Calculated properties

Y3Pt7Ga4 (C2/m, #12) was studied in DFT-r2SCAN, where its interband contribution to ε2 at 0.5 eV equals 73, its interband contribution to ε2 at 0.75 eV equals 44, its interband contribution to ε2 at 1 eV equals 31, its interband contribution to ε2 at 1.25 eV equals 30, its interband contribution to ε2 at 1.5 eV equals 24 and its interband contribution to ε2 at 2 eV equals 18. Cs2MoC2O4S5 (Pna21, #33) was studied in DFT-r2SCAN, where its effective electron mass in the c direction equals 7.7 m_e, its effective mass of electrons along the crystallographic b axis equals 17 m_e and its effective electron mass in the a direction equals 21 m_e.